Sr2Y2Cu2SeSTe4 (Amm2)
functional: B3LYP
remark: doubtful: it includes the strain energy of another functional's geometry
mixing energy relative to SrYCuSeTe2 and SrYCuSTe2 in the Cmcm structure: 0.380 meV/atom